Simulation summary

Task: estimate the r2SCAN+rVV10 result for cubic FeTe2(210) (Pa-3, cubic).
Answer: surface energy per unit area 0.51 J m⁻²

Task: estimate the r²SCAN result for tetragonal MgPb4S4Se (I4/m, tetragonal).
Answer: K0 50 GPa